Calculated properties

At the G0W0@r2SCAN level, RbInTe2 (I4/mcm) shows a calculated excess of the least direct gap over the band gap by G0W0, before the exciton of 0.28 eV.